An O atom (neighbours Ga at 1.84 Å (which has 4 O), Ga at 1.88 Å (4 O), In at 2.25 Å (4 O)) in a-InGaZnO$_4$ at a low density of 4.75 g/cm³ (pristine, quenched model 3, 1 eV broadening, energies calibrated against the measured ZnO peak) was studied in r2SCAN with a full core hole (remark: such values missed their lab check; a learned potential made the glass), where its onset of the O K-edge absorption (where the cross-section reaches 0.25 Mb) equals 532.28 eV, its centroid of the O K-edge absorption (over 528 to 548 eV) equals 538.55 eV, its peak energy of the O K-edge absorption (1st of 2 peaks) equals 534.9 eV and its peak energy of the O K-edge absorption (2nd of 2 peaks) equals 537.9 eV.